{"formula": "silicon carbodiimide nitride (Si₂CN₄)", "sg": "Aea2", "case": "point defect K_Si", "xc": "DFT-HSE06", "remark": "the host's gap may be too narrow", "transition level (+1/+3) above Ev [eV]": 1.29, "transition level (+1/+3) below Ec [eV]": 4.49, "transition level (-1/+1) above Ev [eV]": 1.77, "transition level (-1/+1) below Ec [eV]": 4.01, "double acceptor level (-2/-1) above Ev [eV]": 1.95, "double acceptor level (-2/-1) below Ec [eV]": 3.83}
{"formula": "beta-trisilicon tetranitride", "sg": "P6₃/m", "case": "point defect Os_Si, charge -1, spin 1/2, about Cs symmetry, nucleus: Os with 5 N at 1.89 to 2.46 Å, part of the defect and with the most spin", "xc": "DD-PBE0 on HSE06 geometries", "remark": "transition-metal guests' couplings missed their lab check; the orbital term is left out, and may be large; the isotropic part lacks core polarization", "b(¹⁸⁹Os) (with A∥ = a + 2b) [MHz]": 81.1}
{"formula": "Bi_4 on clean Si(100)-p(2×2) with buckled dimers", "case": "lowest-energy flat-lying configuration", "xc": "r²SCAN+rVV10", "closest Bi···Bi contact within the cluster [Å]": 3.01, "distance to the nearest surface Si atom [Å]": 2.67, "total Bader charge of the cluster [e]": 0.20, "cluster net spin magnetic moment from Hirshfeld analysis [μB]": 0.0, "cluster–support adhesion energy, E_adh (gas-phase cluster fixed in the adsorbed geometry as reference, positive for binding) [eV]": 8.13}
{"formula": "In-Ga-O in the amorphous phase (In:Ga at. ratio 2:1)", "case": "O atom (bonded to 3 In and 1 Ga; 3.55 Å from the defect) at an O vacancy holding one H (charge -1; as H on metal; the missing O was bonded to 4 In; nearest metals In at 2.0 Å, In at 2.2 Å, In at 2.4 Å, In at 2.6 Å and Ga at 3.4 Å)", "xc": "LAK on r²SCAN geometries", "remark": "such values missed their lab check; a learned potential made the glass; it may ionize in a larger cell; metals trap two of the electrons, and in HSE06 such forms are almost never as stable as charge +1; includes a lasting rearrangement of the glass", "¹⁷O quadrupolar coupling constant C_Q [MHz]": 2.25}
{"formula": "solid Re(C5H4I)(CO)3 (C5H4I has SMILES Ic1cc[cH-]c1)", "case": "crystalline molecular solid of P212121 symmetry, 4 formula units per primitive unit cell", "xc": "r²SCAN-D4//rev-vdW-DF2", "remark": "the same calculation in rev-vdW-DF2 missed its lab check on differences between like compounds", "static sublimation energy without vibrational contributions [kJ mol⁻¹]": 95.4, "ΔH_subl at T = 298 K [kJ mol⁻¹]": 90.3, "static sublimation energy (D4 dispersion term only) [kJ mol⁻¹]": 50.6}
{"formula": "β-Ga2O3", "sg": "C2/m", "case": "S on O's site next to Zn on Ga's site, charge +1, on the O site with 3 Ga at 1.84 to 1.94 Å and the Ga site with 6 O at 1.94 to 2.07 Å, atom: O with 1 S at 1.71 Å and 2 Ga at 1.96 to 2.18 Å, 1.7 Å from the defect", "xc": "HSE06 ΔSCF on r²SCAN geometries", "remark": "such values missed their lab check", "O 1s core-level shift relative to the same site in the perfect crystal [eV]": 2.19, "O 1s core-level shift with respect to the site-averaged pristine bulk value [eV]": 1.96}
{"formula": "MgZnSe2", "sg": "P-4m2", "case": "Ge on Zn's site, an ordered alloy, with the pure elements as reservoirs", "xc": "DFT-HSE06", "remark": "not checked against measurements", "formation energy ΔEf with the Fermi level at the center of the bandgap [eV]": 2.36, "q minimizing the formation energy E_f(q) at EF = Eg/2 above the VBM [e]": 1, "formation energy (charge +2, Fermi level at VBM) [eV]": -0.37, "formation energy (charge +1, Fermi level at VBM) [eV]": 0.89, "formation energy (charge 0, Fermi level at VBM) [eV]": 2.37}
{"formula": "hydroxylated (001) surface of monoclinic HfO₂ with 7.6 bridging OH groups per nm²", "case": "F atom (bonded to Mo, and to Hf of the surface) of intact adsorbed MoF6, adsorbed at a surface density of 0.95 × 10¹⁴ per cm²", "xc": "PBEsol ΔSCF on r²SCAN+rVV10 geometries", "remark": "its lab check passed, but had no case like this; at best metastable, as a reacted form is lower", "F 1s core-level binding energy (CLBE, from the surface's pre-adsorption vacuum level, aligned to one measured peak) [eV]": 689.99}